DFT results

Compound & System & Method & Remark & Shortest H_ads–Hf_surf bond distance [Å] & Shortest Al_ads–O_surf bond distance [Å] & Maximum adsorption-induced Al–C bond length change [Å] \\
\hline
AlEt3 adsorbed on hydroxylated monoclinic HfO2(-111), with 2.3 terminal OH, 2.3 bridging OH and 2.3 H2O per nm² & coverage 0.76 per nm², intact & r2SCAN+rVV10 & a bond of the surface opens & 2.35 & 1.89 & 0.058 \\